Calculated properties

r2SCAN meta-GGA predicts that Al on Si's site next to B on Si's site in 4H-SiC [P63mc] (4H polytype, charge -1, Cs symmetry, local vibrational mode: the 2nd highest of 3, mostly of atoms other than the defect's B, in a phonon gap) (remark: its lab check passed, but had no case like this) has a harmonic wavenumber ν̃ of 711 cm-1 and a harmonic vibrational frequency with the defect's ¹¹B replaced by ¹⁰B of 713 cm-1.
LAK + Boltzmann transport with a constant relaxation time predicts that CaIn [#221] (r2SCAN structure) (remark: the same calculation in r2SCAN missed its lab check on Hall coefficients for a constant mean free path; the lattice has imaginary phonons at 295 K in one or more functionals; the mean Hall coefficient's sign depends on the scattering that is assumed) has an ordinary Hall effect (OHE) coefficient at 295 K (weak field, negative for electrons) of -0.215 ×10⁻¹⁰ m³/C.
HSE06 on r2SCAN geometries predicts that an In atom (neighbours O at 2.17, 2.18, 2.20, 2.24 and 2.26 Å; nearest metal In at 3.17 Å; 1.98 Å from the defect) at an O vacancy (charge +1; the missing O was bonded to 3 In; nearest metals In at 1.9 Å, In at 2.0 Å, In at 2.9 Å, In at 3.6 Å and In at 3.7 Å) in amorphous In2O3 (remark: not checked against measurements; a learned potential made the glass; it may ionize in a larger cell; this method's Ga and In couplings were 30 to 70% too small in two measured radicals; the isotropic part lacks core polarization; this form is never the stable one in HSE06) has an A_iso(¹¹⁵In) of 1460 MHz, a ¹¹⁵In hyperfine interaction along the principal axis of weakest coupling of 1419 MHz, a principal hyperfine parameter Aii of ¹¹⁵In (second largest in magnitude) of 1422 MHz and a largest-magnitude eigenvalue of the In-115 hyperfine matrix of 1539 MHz.
ωB97M-V//ωB97X-D3(BJ) gives the gas-phase dissociation InMe2(hfac)⁺ → InMe2 + hfac⁺ (rearranged) (hfac: hexafluoroacetylacetonato) (remark: not checked against measurements) a ΔE of dissociation at 0 K of 5.56 eV.
HSE06 on r2SCAN geometries gives an O atom (bonded to 3 Ga; 3.67 Å from the defect) at interstitial H (charge -1; as a hydroxyl; nearest metals Ga at 2.4 Å, Ga at 2.4 Å, Ga at 2.4 Å, Ga at 2.5 Å and Ga at 2.8 Å) in non-crystalline In–Ga–Zn oxide with [In]:[Ga]:[Zn] = 1:4:1 (remark: such values missed their lab check; a learned potential made the glass; it may ionize in a larger cell; metals trap two of the electrons, and in HSE06 such forms are almost never as stable as charge +1) a ¹⁷O quadrupolar coupling constant C_Q of 5.61 MHz.
LAK on r2SCAN geometries predicts that an O atom (bonded to 2 In and 2 Zn; 3.09 Å from the defect) at an O vacancy holding two H (charge +2; as one H on metal and a hydroxyl; the missing O was bonded to 2 In and 2 Zn; nearest metals In at 2.2 Å, In at 2.6 Å, Zn at 2.7 Å, Zn at 3.0 Å and In at 3.8 Å) in non-crystalline In–Ga–Zn oxide with [In]:[Ga]:[Zn] = 2:1:2 (remark: such values missed their lab check; a learned potential made the glass; the structure isn't a minimum in HSE06) has a ¹⁷O quadrupolar coupling constant C_Q of 2.16 MHz.
ωB97M-V with measured sublimation enthalpies and rev-vdW-DF2's formation energy of the solid gives the reaction RhH(PF3)4(g) + SiHCl3(g) + 1/2 H2(g) → RhSi(s) + 4 PF3(g) + 3 HCl(g) (remark: this method missed its lab check) a ΔrH(298 K) of 2.17 eV.
ωB97X-D3(BJ) gives the homogeneous gas reaction in which Ru(CH2CHCHCH2)(CO)2 oxidatively adds HCl to afford RuH(CH2CHCHCH2)Cl(CO)2 a Δ‡S at 298 K and 1 bar (singlet PES, referenced to separated reactants) of -147.9 J/(mol K) and a ZPE contribution to ΔH‡ relative to the separated reactants on the singlet surface of 1.5 kJ/mol.
r2SCAN ΔSCF on r2SCAN+rVV10 geometries predicts that an N atom (in C6H18N3Sn; bonded to 2 C and Sn) of reacted Sn(NMe2)4 (split into C6H18N3Sn (on Ti) and C2H6N (on Ti)) on bare (100) face of TiN (coverage 0.86 per nm²) (remark: its lab check passed, but had no case like this; other products may be lower) has a N 1s core-level shift excluding final-state screening, relative to the same line of the substrate of -0.32 eV.
optB88-vdW//rev-vdW-DF2 predicts that adsorbed Al(CH3)Br2 on Mo(111) (remark: the same calculation in rev-vdW-DF2 missed its lab check) has a chemisorption or physisorption energy (negative if bound) of -3.61 eV and a ΔE_form (ref. Al(s), HBr(g), CH4(g), H2(g)) of -5.36 eV.
transition-state theory on r2SCAN+rVV10 predicts that ZrCl4 adsorbed on clean W(110) (1.13 nm² cell, gas at 10 Pa) (remark: the adsorbed molecule has a nearly broken bond) has a log10 of the fractional coverage of physisorbed or chemisorbed intact molecules in equilibrium with the gas at 250 °C, not counting reactions of 0.0.
HSE06 (relaxed in HSE06) gives N occupying the oxygen site in amorphous 4:1:1 In-Ga-Zn oxide (at an O site originally bonded to In at 2.14 Å, In at 2.18 Å, In at 2.24 Å, In at 2.40 Å) (remark: a learned potential made the glass; not checked against measurements, and a related check on crystals missed; the RPA puts such levels lower in energy; one site in one model) a (+/-) level's depth below the conduction band minimum of 0.63 eV.
LAK with a full core hole on r2SCAN geometries predicts that an O atom (neighbours Zn at 1.95 Å (which has 6 O), Ga at 1.95 Å (6 O), Zn at 2.00 Å (5 O), In at 2.17 Å (7 O)) in InGaZnO4 (amorphous) (defect-free, quenched sample 7, 1 eV broadening, energy scale calibrated to ZnO's measured peak) (remark: such values missed their lab check; a learned potential made the glass) has an onset energy of the oxygen K-edge NEXAFS spectrum at the 0.25 Mb level of 532.22 eV, a centroid energy of the O K-edge absorption spectrum between 528 and 548 eV of 539.13 eV, a 1st peak energy in O K-XANES (of 3 peaks) of 534.1 eV, an O K-edge NEXAFS peak energy (2nd peak out of 3) of 539.5 eV and an energy of the 3rd of 3 absorption maxima at the oxygen K edge of 546.1 eV.
ωB97M-V//ωB97X-D3(BJ) gives the reaction VO(OH)⁺(g) → VO⁺(g) + OH(g) (remark: not checked against measurements) a ΔE of dissociation at 0 K of 3.60 eV.
HSE06 ΔSCF on r2SCAN+rVV10 geometries predicts that a C atom (in C4H8O; bonded to 3 H and C) of reacted butanal (inserted into a surface Si-Si bond) on Si(100)-(2×1):Cl with Cl–Si–Si–Cl dimers (coverage 0.85 per nm²) (remark: other products may be lower) has a C 1s BE (vs. E_vac of the adsorbate-free surface, one-point calibration to experiment) of 289.95 eV.
binary-encounter-Bethe (BEB) theory on Hartree-Fock orbitals with an ωB97M-V threshold predicts that gaseous HfCl3I (name: trichloroiodohafnium) (remark: not checked against measurements; Hartree-Fock's electronic state may differ from DFT's) has a k_ion (Maxwellian electrons, kBT = 2 eV) of 4.3e-16 m³/s, a k_ion (Maxwellian electrons, kBT = 3 eV) of 3.8e-15 m³/s, a k_ion (Maxwellian electrons, kBT = 5 eV) of 2.5e-14 m³/s and a k_ion (Maxwellian electrons, kBT = 10 eV) of 1.3e-13 m³/s.
r2SCAN on r2SCAN+rVV10 geometries predicts that a surface O atom (bonded to 2 Hf, and to C of the adsorbate; 0.4 Å below the adsorbate-free surface's top heavy atom) beside reacted CF2 (split into CHF (with H from the slab, on O) and F (on Hf)) on hydroxyl-covered monoclinic HfO2(-111) with OH densities of 2.3 nm⁻² (terminal) and 2.3 nm⁻² (bridging) (coverage 0.76 per nm²) (remark: other products may be lower) has a Bader charge on O in the ground state of -1.29 e.
PBEsol ΔSCF on r2SCAN+rVV10 geometries gives an S atom (bonded to 2 H, and to Al of the surface; donating an H bond to O) of intact adsorbed H2S on clean α-Al2O3(0001) surface (coverage 0.73 per nm²) (remark: not checked against measurements; at best metastable, as a reacted form is lower) a S 2p3/2 binding energy shift relative to S bonded to 2 H in gas-phase H2S of -0.29 eV.
r2SCAN meta-GGA predicts that Si3Ge (space group P-4m2) in which Te replaces 2.08% of the Si atoms (7.5×10²⁰ cm⁻³) (ordered alloy, periodic array of neutral dopants, site beside 2 Si and 2 Ge, at the undoped r2SCAN lattice, site symmetry mm2, no spin-orbit coupling) (remark: not checked against measurements; another form is close in energy, and other methods may prefer it) has a shift of the valence band maximum on doping, referenced to the host atomic cores of -0.095 eV, a remaining spectral weight at the top of the valence band of 96 %, a percentage contribution of tellurium to the valence band maximum (VBM) of 2.8 %, a host-core-aligned shift of the conduction band minimum (CBM) with doping of -0.086 eV, a Bloch spectral weight of the CB edge of 95 % and a Te contribution to the conduction band minimum of 3.8 %.
r2SCAN on HSE06 geometries predicts that an aluminum atom occupying a silicon lattice site adjacent to an aluminum atom occupying a silicon lattice site in low quartz (silica) (charge -1, spin 1/2, about C1 symmetry, nucleus: Al with 4 O at 1.70 to 1.81 Å, part of the defect, 1.81 Å from the atom with the most spin) has a ²⁷Al quadrupolar coupling constant of 8.88 MHz and a spin-up minus spin-down electron count in the atom's Voronoi cell of -0.007 electrons.
DFT (PBEsol) gives Sc4BCl6 [Pbam] (r2SCAN structure, axes c < a < b) a ballistic conductance per unit area across the (001) plane of 0.257 ×10¹⁵ S/m², a ballistic conductance per unit area across the (100) plane of 0.0439 ×10¹⁵ S/m², a ballistic conductance per unit area across the (010) plane of 0.0474 ×10¹⁵ S/m², a ballistic conductance per unit area across the (110) plane of 0.0515 ×10¹⁵ S/m², a ballistic conductance per unit area across the (101) plane of 0.247 ×10¹⁵ S/m² and a ballistic conductance per unit area across the (011) plane of 0.248 ×10¹⁵ S/m².
r2SCAN+rVV10 predicts that Yb-doped wurtzite AlN with Yb on 33.3% of cation sites (stress-free, one quasi-random Al32Yb16N48 cell) has a V/N_cation of 24.48 Å^3, a c/a ratio of 1.541 and a mean u parameter of 0.3930.
r2SCAN + defect scattering theory predicts that a substitutional germanium dopant in ruthenium [#194] has an isotropic average of the dilute-limit defect resistivity per at.% of 7.70 μΩ cm per at.%, a dilute-limit defect resistivity per at.% for current along a of 8.15 μΩ cm per at.% and a c-axis residual resistivity per atomic percent in the dilute limit of 6.80 μΩ cm per at.%.
HISS predicts that an O vacancy with added H near the interface of amorphous HfO2 on amorphous SiO2 (1.2 Å into the amorphous HfO2 from interface 1) (remark: one site in one model; the passivant doesn't stay bonded at the defect; includes a wider rearrangement of the stack; the same calculation in HSE06 missed its lab check) has a (+3/+1) charge transition level above the VBM of amorphous HfO2 of 3.57 eV.
vdW-DF2 gives H2S/Co(0001), clean surface (coverage 1.19 per nm², reacted: split into S (on Co) and 2 × H (on Co), 2 S-H bonds opened) (remark: the same calculation in r2SCAN+rVV10 missed its lab check; other products may be lower) a reactive adsorption energy relative to the gas-phase molecule (negative = exothermic) of -1.90 eV.
HSE06-D3(BJ)//r2SCAN+rVV10 with a ωB97M-V cluster correction predicts that the reaction Cl* + H* → HCl(g) (recombinative desorption) with one atom from each of two neighbouring top atoms that aren't dimerised (GeH-Cl and GeH-H) on otherwise H-covered Ge(001)-2×1 with its in-plane lattice constant strained by −1.5% (2.48 nm² cell) (remark: not checked against measurements) has an energy change of reaction, final state = separated products of 0.58 eV, a pre-desorption reaction energy (to adsorbed products) of 0.42 eV and an energy required to desorb the gaseous product of 0.15 eV.
LAK + Boltzmann transport with a constant mean free path predicts that Pd3Pb2Te2 [#59] (r2SCAN structure, axes a < c < b) (remark: the same calculation in r2SCAN missed its lab check) has an ordinary Hall coefficient for B ∥ a and ωcτ ≪ 1 at 295 K (RH < 0 for electrons) of 2.25 ×10⁻¹⁰ m³/C, a weak-field ordinary Hall coefficient at 295 K with the magnetic field along the b axis of -6.47 ×10⁻¹⁰ m³/C, a low-field ordinary RH (295 K, H ∥ c) of -6.87 ×10⁻¹⁰ m³/C and an ordinary Hall effect (OHE) coefficient averaged over orientations at 295 K (weak field, negative for electrons) of -3.69 ×10⁻¹⁰ m³/C.
ωB97M-V/SMD//B3LYP-D4 gives the aqueous oxidation of the Si-Si bond of Si(AsH2)(SiH3)(OH)-SiH3 (a cluster model of silicon with arsenic) by H2O2 (3 further explicit waters, etchant at 1 mol/L, multistep oxidation) (remark: this method missed its lab check) a Gibbs energy change ΔG for forming the prereaction complex from the separated reactants at 25 °C of 22.5 kJ/mol, a ΔGIM relative to the sum of the isolated reactants (adduct intermediate, T = 25 °C) of 82.7 kJ/mol, a Gibbs energy at 25 °C of the second activated complex (formation of Si–O, scission of Si–Si and O–O, transfer of hydrogen) taking the separated reactants as zero of 108.9 kJ/mol and a G(product complex) − G(separated reactants) at 25 °C of -503.9 kJ/mol.
HSE06 hybrid DFT predicts that Ga on As's site in zinc-blende GaAs [F-43m] (charge -1, spin 1/2, about C3v symmetry, nucleus: As with 4 Ga at 2.45 to 2.46 Å, 8.09 Å from the atom with the most spin, mean of 3 alike) (remark: the isotropic part lacks core polarization; in a test radical the isotropic part was over 25% off the all-electron value) has an arsenic-75 hyperfine tensor eigenvalue with the smallest absolute value of 7.25 MHz, a ⁷⁵As hyperfine principal component A2 (ordered by magnitude) of 7.74 MHz and an arsenic-75 hyperfine tensor eigenvalue with the largest absolute value of 24.8 MHz.
r2SCAN+rVV10//rev-vdW-DF2 gives CHNH2* decomposition to NH2* + CH* on an Al-terminated γ-TiAl(110) slab (remark: not checked against measurements; the slab's lower magnetic state isn't used) a reaction energy with each species adsorbed separately of -1.46 eV.
r2SCAN meta-GGA gives D011 Al3Ni (remark: not checked against measurements) a fraction of the Fermi surface area on open sheets of 87 %, a fraction of the total Fermi surface area in closed electron pockets of 10 % and a closed hole pockets, proportion of FS area of 4 %.
r2SCAN-D4/SMD//B3LYP-D4 with no outer waters gives the aqueous conversion of [Cu(C3H4N2)(OH)(H2O)3]⁺ (square pyramidal, doublet, ligand bound by 1 ring N, protonated at ring N) to [Cu(C3H4N2)(OH)(H2O)4]⁺ (octahedral, doublet, ligand bound by 1 ring N, protonated at ring N) (balanced by liquid water; ligand, in any protonation state: imidazole) (remark: not checked against measurements) a standard Gibbs energy change at 25 °C of 6.7 kJ/mol.